Computed values

Task: estimate the harmonic transition-state theory on r2SCAN+rVV10//rev-vdW-DF2 result for the reaction Mo(N(CH3)2)4* → Mo(CH3NCH2)(N(CH3)2)3* + H* on Mo(110) precovered with 5.7 CH3 per nm² (1.75 nm² cell) (remark: the same calculation in rev-vdW-DF2 missed its lab check on clean surfaces' barriers; any barrier to entering the layer is left out; may be too fast, as any rise to the separated fragments isn't counted).
Answer: log10 of the probability of reaction per impinging gas molecule at 300 °C, provided the layer does not block it -5.4

Task: estimate the harmonic transition-state theory on rev-vdW-DF2 result for dissociation of adsorbed N2H4 into 2 NH2* on Rh(111) precovered with 1.9 EtCp nm⁻² (A = 1.57 nm²) (remark: this method missed its lab check on clean surfaces' barriers; any barrier to entering the layer is left out).
Answer: log10 of the probability of reaction per impinging gas molecule at 300 °C, provided the layer does not block it 0.0

Task: estimate the harmonic transition-state theory on r2SCAN+rVV10//rev-vdW-DF2 result for the reaction Ru(dmbd)(CO)3* → Ru(CH3C(CH)C(CH2)CH3)(CO)3* + H* on Ru(10-15) precovered with 5.9 CO per nm² (1.69 nm² cell, dmbd: 2,3-dimethylbutadiene) (remark: the same calculation in rev-vdW-DF2 missed its lab check on clean surfaces' barriers; any barrier to entering the layer is left out; may be too fast, as any rise to the separated fragments isn't counted).
Answer: log10 of the probability of reaction per impinging gas molecule at 300 °C, provided the layer does not block it 0.0